First-principles data

Calculations on CsRb$_2$KAu$_2$Bi$_2$ in Pm, No. 6 with r²SCAN (remark: doubtful) yield a mean electronic dielectric constant ε$_∞$ of 7.412 and a n$_∞$ (orientational average) of 2.723. Calculations on Mo$_6$PtGa in Pm$\bar{3}$, No. 200 with PBEsol yield a lowest optical-branch frequency at the BZ center (negative for an imaginary mode) of 120.6 1/cm, an electron-phonon coupling constant λ of 0.415 and an electronic mean free path ℓ at room temperature of 4.326 nm. With r2SCAN+D4, we obtain for SrMg$_2$O$_3$ in Immm, No. 71 (remark: without LO-TO splitting) a highest optical phonon frequency at Γ of 570 1/cm. In experiments on CaAl2Ge2O8 (phase not stated), the refractive index is 1.641 (at 589 nm, least principal value). Calculations on CaAl2Ge2O8 in P-3 with HSE06+BSE yield a binding energy of the lowest Q = 0 exciton of 0.925 eV, a spectral position of the lowest-energy bright exciton of 4.859 eV and a n$_{BSE}$(589 nm) of 1.737. With PBEsol, we obtain for Sc$_2$Si in P$\bar{6}$2m, No. 189 a DOS within ~0.2 eV of E$_F$ of 1.327 states/eV per atom. With r²SCAN, we obtain for CdTi in P$\bar{6}$m2, No. 187 (lattice fixed to that of MgTi) (remark: doubtful: two programs disagree under PBEsol) an unscreened plasma frequency along c of 0.779 eV and a ρ$_0$ × λ (∥ c) of 237.2 10⁻¹⁶ Ω m². With SOGGA, we obtain for CaMgH$_2$N$_2$ in Pnnm, No. 58 a m$_h$* (harmonic average over directions) of 0.523 m0, a shear modulus (VRH average) of 60.53 GPa, a modulus of elasticity (Hill average) of 150.2 GPa, a maximum phonon frequency at Γ (simulation cell) of 3117 1/cm, a Poisson's ratio (Voigt–Reuss–Hill average) of 0.241 and an isotropic aggregate V$_P$ of 7.921 km/s. Experimentally, unstrained LaNi3Cu2 (Haucke compound, P6/mmm) has a band gap of 0 eV (a metal, no gap). With HISS, we obtain for LaNi3Cu2 in P6/mmm (+2.4% biaxial strain in the (0001) plane) a calculated energy band gap of 0.00 eV. With HSE06, we obtain for CaCdCu4O6 in Pmm2 an isotropic aggregate V$_P$ of 4.682 km/s, an aggregate shear-wave velocity V$_S$ of 2.425 km/s and a Debye temperature from elastic constants of 351.4 K. With r2SCAN-L, we obtain for In$_2$BAs$_2$Sb in Imm2, No. 44 a V/N of 24.8 Å^3/atom. With PET-MAD-S 1.6 (machine-learned potential), we obtain for AlGa$_3$TiO$_8$ in Cm, No. 8 (at a pressure of 15 GPa) a V/N of 9.8 Å^3/atom. Calculations on Cd$_2$HgSSe$_2$ in Cmc2$_1$, No. 36 with HSE06 yield a calculated direct gap E$_g$,dir of 1.182 eV. With PBEsol, we obtain for Hg$_2$Ag$_3$ in C2/m, No. 12 a lowest optical-branch frequency at the BZ center (negative for an imaginary mode) of 64.36 1/cm. When BaS3 (P-421m) is measured, the density is 3.94 g/cm³. Calculations on BaS3 in Aea2 with r²SCAN yield a ρ$_{calc}$ of 3.388 g/cc, a mean nearest-neighbour (NN) spacing of 2.343 Å, a unit cell dimension a of 7.044 Å, a lattice constant b of 8.630 Å, a cell parameter along the c axis of 7.531 Å and a ⟨d⟩ from the Ba site to its 9 NNs of 3.305 Å. With PET-OMAD-S (machine-learned potential), we obtain for GaVO$_4$ (gallium vanadate) in I$\bar{4}$, No. 82 a shear modulus (VRH average) of 12.91 GPa, a modulus of elasticity (Hill average) of 27.28 GPa, an elastic constant C$_{11}$ of 33.05 GPa, an elastic constant C$_{12}$ of -13.98 GPa, an elastic constant C$_{13}$ of 7.09 GPa and an elastic constant C$_{33}$ of 34.02 GPa. Calculations on MgCdHg2Se4 in Pm with PBEsol yield a lowest optical-branch frequency at the BZ center (negative for an imaginary mode) of 20.29 1/cm. Calculations on CrMo$_4$ in R$\bar{3}$m, No. 166 with HISS yield a DOS within ~0.2 eV of E$_F$ of 0.416 states/eV per atom. Calculations on Ru$_2$O$_2$IBr$_3$ in P1, No. 1 (lattice fixed to that of Nb$_2$O$_2$IBr$_3$) with optB88-vdW yield a calculated energy band gap of 0.00 eV. With HSE06, we obtain for LiFeZrSnO$_6$ in R3, No. 146 (remark: not the ground state) a calculated energy band gap of 3.59 eV. Calculations on Li$_2$AlInSe$_4$ in I$\bar{4}$, No. 82 with PET-OMAD-S (machine-learned potential) yield a ΔE$_f$ of -0.95 eV atom⁻¹. With r²SCAN, we obtain for RaSr$_2$Se$_3$ in P$\bar{3}$m1, No. 164 ((11$\bar{2}$0) in-plane biaxial strain of -1%) a strain energy of 1.794 meV per atom and a mean biaxial stress (tension positive) of -0.855 GPa. With PBEsol, we obtain for infinite-layer SrCuO$_2$ a V/N of 12.9 Å^3/atom. Calculations on Sr$_2$Mg$_2$Pt$_2$Si$_3$Ge in C2, No. 5 with HSE06 yield a calculated energy band gap of 0.00 eV. Calculations on Pt$_2$AuCu in P4/mmm, No. 123 (lattice fixed to that of Ni$_2$AuCu) with r2SCAN-L yield a DOS within ~0.2 eV of E$_F$ of 0.737 states/eV per atom and a mean magnitude of the group velocity on the Fermi surface of 4.873 10⁵ m/s. Calculations on HfCu$_2$Zn in Fm$\bar{3}$m, No. 225 with PET-OMAD-S (machine-learned potential) (remark: without LO-TO splitting) yield a highest optical phonon frequency at Γ of 194 1/cm. With PBEsol, we obtain for BaSrCa$_2$O$_2$Te$_2$ in P3m1, No. 156 a static k value of 12.1. With PBEsol, we obtain for La$_2$Ag in I4/mmm, No. 139 a ρ$_0$ × λ (∥ c) of 11.22 10⁻¹⁶ Ω m². Calculations on Zn$_2$HgPI$_3$ in Pm, No. 6 (lattice fixed to that of Zn$_2$HgAsI$_3$) with PBEsol yield a lowest optical-branch frequency at the BZ center (negative for an imaginary mode) of 26.91 1/cm. Calculations on rock-salt zirconium monocarbide (-1% [111] uniaxial strain) with rSCAN yield a DOS within ~0.2 eV of E$_F$ of 0.134 states/eV per atom, a strain energy of 1.624 meV per atom and a uniaxial stress (tension positive) of -4.065 GPa. Calculations on LaCo$_2$B$_2$ in I4/mmm, No. 139 with HSE06 yield a V/N of 13.0 Å^3/atom. With Stillinger-Weber (force field), we obtain for Cd3HgS2Te2 in P3m1 (+2% uniaxial strain along [0001]) a V/N of 29.3 Å^3/atom. Calculations on Cr$_3$MnIn$_2$ in P4mm, No. 99 with r²SCAN (remark: doubtful) yield a lowest optical-branch frequency at the BZ center (negative for an imaginary mode) of 87.22 1/cm.